Computed values

compound; case; theory; remark; result
freestanding (0001)-oriented film of wurtzite AlN (P63mc, 2 cation layers thick); (2×2) cell, OH⁻(ads) on the (+) face, H⁺(ads) on the (−) face, 3 of each per 33 Å²; r²SCAN+rVV10; "not checked against measurements; it may have no barrier to the lower form; only metastable"; "mean M–(μ_4-N) bond distance on the face with positive bound charge 1.90 Å; mean Bader charge of 4-coordinate nitrogen at the positively polarised face -2.39 e; ⟨d(M–OH)⟩ for OH bound to 1 cation on the P+ face 1.76 Å; mean net charge from Bader analysis of OH with 1 cation neighbour on the polarisation's positive face -0.82 e; mean length of the bonds from OH to its 2 coordinating metal ions at the positive polar termination 1.90 Å; mean q_Bader of OH bound to 2 cations (P+ surface) -0.87 e"
substrate-free ZrO2 film 6 cation layers thick, cut parallel to the (010) plane of the monoclinic P21/c crystal; 27 Å² surface cell, each side modified by 1 × (−3 O, +2 N); r²SCAN+rVV10; not checked against measurements; "mean d(N–cation) of interior N with 4 cation neighbours 2.14 Å; mean q_Bader of N (4 cation neighbours, interior of the film) -1.55 e"